First-principles data

- the gas-phase dissociative electron attachment e⁻ + ScCl3 → ScCl2⁻ + Cl: r2SCAN-D4//ωB97X-D3(BJ) (remark: not checked against measurements) thermochemical threshold energy at 0 K 3.84 eV
- the gas-phase dissociative ionization e⁻ + SnF3Br → SnF3 + Br⁺ + 2 e⁻: ωB97M-V//ωB97X-D3(BJ) (remark: not checked against measurements) thermochemical threshold energy at 0 K 14.67 eV
- dissociative ionization of gaseous CrO2Cl2 into CrO2Cl + Cl⁺ + 2 e⁻ by electron impact: CCSD(T)//ωB97X-D3(BJ) (remark: not checked against measurements; some of this molecule's thresholds have a large triples correction; spin-contaminated) thermochemical threshold energy at 0 K 16.34 eV
- the gas-phase dissociative electron attachment e⁻ + ZrF4(NMe3) → ZrF4⁻ + NMe3: r2SCAN-D4//ωB97X-D3(BJ) (remark: not checked against measurements) thermochemical threshold energy at 0 K 0.54 eV
- gas-phase dissociative ionization e⁻ + Hdmap → CH3CH(CH2)OH⁺ (rearranged) + NMe2 + 2 e⁻, parent molecule: 1-dimethylamino-2-propanol: CCSD(T)//ωB97X-D3(BJ) thermochemical threshold energy at 0 K 9.32 eV
- the gas-phase dissociative ionization e⁻ + ClO2F → ClO2⁺ + F + 2 e⁻: ωB97M-V//ωB97X-D3(BJ) (remark: not checked against measurements) thermochemical threshold energy at 0 K 12.67 eV
- the gas-phase dissociative electron attachment e⁻ + TiH2Cl → TiHCl⁻ + H: ωB97M-V//ωB97X-D3(BJ) (remark: not checked against measurements; a ground state's spin is unsure) thermochemical threshold energy at 0 K 1.58 eV
- gas-phase dissociative electron attachment e⁻ + VCl3(NHMe) → VCl2(NHMe) + Cl⁻: PBE0-D3(BJ)//ωB97X-D3(BJ) (remark: not checked against measurements) thermochemical threshold energy at 0 K -0.11 eV
- F⁻ production by DEA to gas-phase CF3CH2OCF2CHF2 with CHF2CFOCH2CF3 as the neutral fragment, parent molecule: 1,1,2,2-tetrafluoroethyl 2,2,2-trifluoroethyl ether: r2SCAN-D4//ωB97X-D3(BJ) (remark: not checked against measurements) thermochemical threshold energy at 0 K 1.80 eV
- gas-phase dissociative electron attachment e⁻ + Ir(allyl)(CO) → Ir(CO)⁻ + allyl: PBE0-D3(BJ)//ωB97X-D3(BJ) (remark: not checked against measurements) thermochemical threshold energy at 0 K 1.77 eV
- Cl⁻ production by DEA to gas-phase WFCl4 with WFCl3 as the neutral fragment: PBE0-D3(BJ)//ωB97X-D3(BJ) (remark: not checked against measurements) thermochemical threshold energy at 0 K -0.44 eV
- gas-phase dissociative electron attachment e⁻ + SiCl2(PMe3) → SiCl2⁻ + PMe3: ωB97M-V//ωB97X-D3(BJ) (remark: not checked against measurements) thermochemical threshold energy at 0 K -0.05 eV